Simulation summary

With r2SCAN+rVV10, we obtain for a-C:H (22 at.% H, mass density 2.661 g cm⁻³) (remark: a learned potential made the glass; the glass is under strong stress) a constant-volume specific heat (harmonic approximation, 100 K) of 0.0802 kJ/(kg K), a constant-volume specific heat (harmonic approximation, 150 K) of 0.205 kJ/(kg K), a constant-volume specific heat (harmonic approximation, 200 K) of 0.365 kJ/(kg K), a constant-volume specific heat (harmonic approximation, 250 K) of 0.544 kJ/(kg K), a constant-volume specific heat (harmonic approximation, 300 K) of 0.727 kJ/(kg K) and a constant-volume specific heat (harmonic approximation, 400 K) of 1.07 kJ/(kg K).

With r2SCAN+rVV10, we obtain for a-Si<sub>0.733</sub>C<sub>0.267</sub>:H (14 at.% H, mass density 2.222 g cm⁻³) (remark: a learned potential made the glass) a constant-volume specific heat (harmonic approximation, 500 K) of 0.988 kJ/(kg K) and a constant-volume specific heat (harmonic approximation, 600 K) of 1.04 kJ/(kg K).

With r2SCAN+rVV10, we obtain for a-In-Mg-W-O (cation ratio In:Mg:W = 50:30:20) (remark: a learned potential made the glass) a constant-volume specific heat (harmonic approximation, 100 K) of 0.172 kJ/(kg K), a constant-volume specific heat (harmonic approximation, 150 K) of 0.253 kJ/(kg K), a constant-volume specific heat (harmonic approximation, 200 K) of 0.315 kJ/(kg K), a constant-volume specific heat (harmonic approximation, 250 K) of 0.361 kJ/(kg K), a constant-volume specific heat (harmonic approximation, 300 K) of 0.394 kJ/(kg K) and a constant-volume specific heat (harmonic approximation, 400 K) of 0.437 kJ/(kg K).

With r2SCAN+rVV10, we obtain for a-Si<sub>23.9</sub>B<sub>15.3</sub>O<sub>41.4</sub>N<sub>19.5</sub> (remark: a learned potential made the glass) a constant-volume specific heat (harmonic approximation, 100 K) of 0.243 kJ/(kg K), a constant-volume specific heat (harmonic approximation, 150 K) of 0.398 kJ/(kg K), a constant-volume specific heat (harmonic approximation, 200 K) of 0.537 kJ/(kg K), a constant-volume specific heat (harmonic approximation, 250 K) of 0.659 kJ/(kg K), a constant-volume specific heat (harmonic approximation, 300 K) of 0.765 kJ/(kg K) and a constant-volume specific heat (harmonic approximation, 400 K) of 0.931 kJ/(kg K).

With r2SCAN+rVV10, we obtain for amorphous germanium-tellurium (39 at.% Ge and 61 at.% Te) (remark: a learned potential made the glass) a constant-volume specific heat (harmonic approximation, 100 K) of 0.187 kJ/(kg K), a constant-volume specific heat (harmonic approximation, 150 K) of 0.210 kJ/(kg K), a constant-volume specific heat (harmonic approximation, 200 K) of 0.220 kJ/(kg K), a constant-volume specific heat (harmonic approximation, 250 K) of 0.225 kJ/(kg K), a constant-volume specific heat (harmonic approximation, 300 K) of 0.228 kJ/(kg K) and a constant-volume specific heat (harmonic approximation, 400 K) of 0.231 kJ/(kg K).

With r2SCAN+rVV10, we obtain for a-Hf-La-Al-Zr-O (cation ratio Hf:La:Al:Zr = 42:31:15:12) (remark: a learned potential made the glass) a constant-volume specific heat (harmonic approximation, 500 K) of 0.385 kJ/(kg K) and a constant-volume specific heat (harmonic approximation, 600 K) of 0.397 kJ/(kg K).

With r2SCAN, we obtain for amorphous N47Mo36Si17 (remark: a learned potential made the glass) a constant-volume specific heat (harmonic approximation, 100 K) of 0.146 kJ/(kg K), a constant-volume specific heat (harmonic approximation, 150 K) of 0.229 kJ/(kg K), a constant-volume specific heat (harmonic approximation, 200 K) of 0.295 kJ/(kg K), a constant-volume specific heat (harmonic approximation, 250 K) of 0.347 kJ/(kg K), a constant-volume specific heat (harmonic approximation, 300 K) of 0.386 kJ/(kg K) and a constant-volume specific heat (harmonic approximation, 400 K) of 0.438 kJ/(kg K).

Calculations on amorphous Zr79B13Si8 with r2SCAN (remark: a learned potential made the glass) yield a constant-volume specific heat (harmonic approximation, 500 K) of 0.318 kJ/(kg K) and a constant-volume specific heat (harmonic approximation, 600 K) of 0.321 kJ/(kg K).

With r2SCAN+rVV10, we obtain for amorphous Hf70Y30 oxynitride with 40% N (remark: a learned potential made the glass) a constant-volume specific heat (harmonic approximation, 500 K) of 0.326 kJ/(kg K) and a constant-volume specific heat (harmonic approximation, 600 K) of 0.336 kJ/(kg K).

With r2SCAN+rVV10, we obtain for a-Si<sub>40.2</sub>O<sub>18.5</sub>N<sub>41.3</sub> (remark: a learned potential made the glass) a constant-volume specific heat (harmonic approximation, 100 K) of 0.178 kJ/(kg K), a constant-volume specific heat (harmonic approximation, 150 K) of 0.328 kJ/(kg K), a constant-volume specific heat (harmonic approximation, 200 K) of 0.468 kJ/(kg K), a constant-volume specific heat (harmonic approximation, 250 K) of 0.590 kJ/(kg K), a constant-volume specific heat (harmonic approximation, 300 K) of 0.695 kJ/(kg K) and a constant-volume specific heat (harmonic approximation, 400 K) of 0.853 kJ/(kg K).

With r2SCAN+rVV10, we obtain for a-Sn-Al-In-O (cation ratio Sn:Al:In = 58:23:19) (remark: a learned potential made the glass) a constant-volume specific heat (harmonic approximation, 500 K) of 0.489 kJ/(kg K) and a constant-volume specific heat (harmonic approximation, 600 K) of 0.507 kJ/(kg K).

Calculations on amorphous iron-silicon-boron alloy (76 at.% Fe, 13 at.% Si and 11 at.% B) with r2SCAN (remark: a learned potential made the glass) yield a constant-volume specific heat (harmonic approximation, 500 K) of 0.498 kJ/(kg K) and a constant-volume specific heat (harmonic approximation, 600 K) of 0.506 kJ/(kg K).